Simulation summary

Within r2SCAN meta-GGA, an O atom (bonded to 2 In, 1 Ga and 1 Zn; 3.62 Å from the defect) at interstitial H (charge +1; as a hydroxyl; nearest metals In at 2.6 Å, In at 2.7 Å, Zn at 3.0 Å, Zn at 3.6 Å and Zn at 3.8 Å) in low-density amorphous InGaZnO4 (4.75 g/cm³) (remark: such values missed their lab check; a learned potential made the glass) is found to have a ¹⁷O C_Q of -4.15 MHz and an EFG tensor asymmetry of 0.77.